Within r²SCAN+rVV10, the etch step (*O)SiF2(CH3) + HF(g) + H2O(g) → *OH + H2O(g) + SiF3(CH3)(g) (HF breaking the last Si-O back bond, with H2O as the proton's relay) on α-cristobalite SiO2 cut along the (101) plane and hydroxylated to 4.9 Q³ Si–OH groups per nm² (1.63 nm² surface cell) is found to have an equilibrium length of the product's new O-H bond of 0.96 angstrom.